formula & case & functional & remark & outward kinetic energy left to the MoO6S once it has escaped (estimated after a recoil of 2.389 eV) [eV] \\
\hline
monolayer of MoS2, then modified (added O: 5.7 per nm²) & recoil ejection of MoO6S from the surface, kick along the outward normal to the group MoO6S as a whole, which has 1 Mo-O bond to the surface and whose Mo lies 2.66 Å below the highest atom, 1.40 nm² cell at 0 K & r²SCAN molecular dynamics & not checked against measurements; may be off, as the trajectory didn't conserve energy well & 0.07 \\